Calculations on orthorhombic InCsSb2As2 (C222_1) with r2SCAN+rVV10 yield a ΔEf of -0.35 eV atom⁻¹.

Calculations on rhombohedral Sc4Ca3O8 (R-3m) with DFT-r2SCAN yield a polarised reflectance contrast ΔR at 633 nm of 16 points, a mean imaginary relative permittivity ε″ due to interband transitions in the 800–2500 nm range of 3.0, an average 700–1350 nm optical absorption per particle volume for a small spherical nanoparticle in water of 45.8 μm² per μm³ and an average 400–700 nm optical absorption per particle volume for a small spherical nanoparticle in water of 6.1 μm² per μm³.

Calculations on monoclinic AgRbCs2 (P2_1/m) with DFT-r2SCAN yield a calculated VBM–CBM gap of 0.00 eV.

With DFT-r2SCAN, we obtain for rhombohedral Lu2Sc2SiBiTe2 (R-3m) a cell volume per atom of 26.0 Å³ per atom.

Calculations on rhombohedral AlMg3N3 (R3m) with DFT-r2SCAN yield a ΔEf of -1.05 eV atom⁻¹.

With r2SCAN+rVV10, we obtain for orthorhombic NbTlSe3 (Cmc2_1) a largest principal value of the r2SCAN BTE lattice thermal conductivity tensor at 300 K of 2.43 W/(m K).

Calculations on monoclinic Re2MoCa2O12 (C2/c) (temperature: 300) with Boltzmann equation in r2SCAN yield a direction-averaged lattice contribution to the thermal conductivity at 300 K from Boltzmann transport theory at the r2SCAN level of 1.26 W/(m K), a lattice contribution to the thermal conductivity along the least conducting axis at 300 K, calculated by solving the BTE with the r²SCAN functional of 1.14 W/(m K), a ratio of maximum to minimum directional lattice thermal conductivity at 300 K from the Boltzmann transport equation with the r2SCAN functional of 1.21, a r2SCAN average phonon linewidth-to-frequency ratio at 300 K of 3.6 % and an off-diagonal fraction κOD/κL at 300 K (BTE, r2SCAN) of 30.24 %.

With DFT-r2SCAN, we obtain for rhombohedral SnNa2S2F2 (R-3m) a density of 3.25 g/cm^3, an energy above the convex hull of competing phases of 99 meV atom⁻¹ and an atomization energy per atom of 3.67 eV atom⁻¹.

Calculations on rock-salt HfN (Fm-3m) (spin-orbit: if heavy) with the Boltzmann equation for a metal (r2SCAN, scaled by Ziman's formula, with PBEsol's spin-orbit correction) yield a phonon contribution to the resistivity at 77 K from Ziman's formula with the r2SCAN functional and any spin-orbit coupling (SOC) correction of 2.36 μΩ·cm.

With DFT-r2SCAN, we obtain for alpha-Al2O3 (R-3c) an a-axis lattice thermal conductivity at 300 K (r2SCAN, phonon BTE) of 34.67 W/(m K), a r2SCAN lattice thermal conductivity κL in the b direction at 300 K from the phonon Boltzmann equation of 34.67 W/(m K), a lattice contribution to the c-axis thermal conductivity at 300 K from Boltzmann transport theory at the r2SCAN level of 38.19 W/(m K), a thermal-conductivity-weighted median phonon mean free path at 300 K from r2SCAN BTE calculations of 49.4 nm, an isotopically pure average lattice thermal conductivity at 300 K (r2SCAN, BTE) of 35.90 W/(m K) and a four-phonon scattering fraction for heat-carrying modes at 300 K from the Boltzmann transport equation with r2SCAN of 3.2 %. In experiments on Al2O3 (R-3c), the thermal conductivity is 30 W/(m K) (corundum, in the basal plane, 298 K) and the thermal conductivity is 35 W/(m K) (sapphire, single crystal, along c, 311 K, high vacuum apparatus).

Calculations on trigonal InS (P-3m1) with r2SCAN+rVV10 yield a ΔEf of -0.69 eV atom⁻¹. In experiments on InS (Pnnm), the formation enthalpy is -33 kcal/mol, or -0.716 eV/atom (298 K).

With DFT-PBEsol, we obtain for trigonal MoTe3O9 (P31c) a net magnetization of 0.00 μB/atom.

With r2SCAN, from the optical spectrum, we obtain for monoclinic Y3CaO2N2 (C2/m) an intraband plasma frequency of 4.34 eV.

With r2SCANh, we obtain for rhombohedral TiPbO3 (R-3) a net magnetization of 0.00 μB/atom.

Calculations on the (0001) surface of YCuZn2Te4 (R3m) with r2SCAN+rVV10 (remark: may be polar) yield a γ_surf of 0.61 J/m2.

With DFT-r2SCAN, we obtain for trigonal NiCuTe2 (P-3m1) a bulk modulus K of 91 GPa.

Calculations on tetragonal MgGeN2 (I-42d) (temperature: 300) with r2SCAN+rVV10 yield a largest principal value of the r2SCAN BTE lattice thermal conductivity tensor at 300 K of 72.44 W/(m K), an isotopically pure average lattice thermal conductivity at 300 K (r2SCAN, BTE) of 76.89 W/(m K), a four-phonon scattering fraction for heat-carrying modes at 300 K from the Boltzmann transport equation with r2SCAN of 1.8 %, a thermal-conductivity-weighted median phonon mean free path at 300 K from r2SCAN BTE calculations of 189.8 nm, an a-axis lattice thermal conductivity at 300 K (r2SCAN, phonon BTE) of 66.83 W/(m K) and a r2SCAN lattice thermal conductivity κL in the b direction at 300 K from the phonon Boltzmann equation of 66.83 W/(m K).

Calculations on hexagonal ScAgO2 (P6_3/mmc) with DFT-r2SCAN yield a cell volume per atom of 13.8 Å³ per atom.

With DFT-r2SCAN, we obtain for triclinic Cu3Ge15O26 (P1) a photon-energy span of the hyperbolic band of 0.00 eV, a chroma C* of 5, a CIELAB lightness of 53, an a* (redness/greenness) of -2, a yellowness (b*) of 5 and a minimum ħω_p over polarizations of 0.03 eV.

With DFT-r2SCAN, we obtain for orthorhombic GaCoEr (Pnma) a ΔEf of -0.49 eV atom⁻¹.

With Meep, on r2SCAN with the gap of HSE06, we obtain for rhombohedral SnLaPb2TlSe4S (R3m) a wire-grid extinction ratio (ER) at λ = 365 nm of 48.7 dB and a wire-grid polarizer transmittance at 365 nm of 60 %.

With DFT-r2SCAN, we obtain for MgTiSb2O8 (Cmm2) a r2SCAN-calculated ε_inf of 4.36.

Calculations on trigonal Zr4C3Cl2 (P-3m1) with DFT-r2SCAN yield a ΔEf of -1.38 eV atom⁻¹.

Calculations on rhombohedral Au3Pt (R-3m) with DFT-r2SCAN yield a cell volume per atom of 16.9 Å³ per atom.

With DFT-r2SCAN, we obtain for trigonal Al13Mg3O2 (P-3m1) a bulk modulus K of 93 GPa.

With r2SCAN+rVV10, we obtain for cubic Ta2Ca2O6F (Fd-3m) a density of 6.77 g/cm^3, an energy above the convex hull of competing phases of 74 meV atom⁻¹, an atomization energy per atom of 6.91 eV atom⁻¹ and a D(EF) of 0.12 per eV per atom.

With DFT-r2SCAN, we obtain for half-Heusler IrHfSb (F-43m) a net magnetization of 0.00 μB/atom.

Calculations on tetragonal SnNi5Te2 (I4/mmm) with r2SCAN+rVV10 (remark: the magnetic order is undecided) yield a net magnetization of 0.00 μB/atom.

Calculations on monoclinic AlGaSe3 (Cc) with r2SCAN+rVV10 yield a bulk modulus K of 38 GPa.

With DFT-r2SCAN, we obtain for the tetragonal SnGa2MoTa8(1 1 2) surface (P4_2/mmc) a workfunction of 4.00 eV.

Calculations on rhombohedral Ti3Li4S8 (R-3m) with DFT-r2SCAN yield a ΔEf of -1.47 eV atom⁻¹.

With the bands' velocities (r2SCAN, with PBEsol's spin-orbit correction), we obtain for orthorhombic SnIr2Sb (Pmc2_1) a ħω_p (r2SCAN, incl. any SOC correction) of 3.54 eV.